First-principles data

## monoclinic Pt1 S4 Se2 Sn1 Ti1 (Cm, monoclinic)
PBE0 results
remark: doubtful: it includes the strain energy of another functional's geometry
energy of mixing from Sn2PtS4Se2 and Ti2PtS4Se2 in the Cm structure: 16.00 meV/atom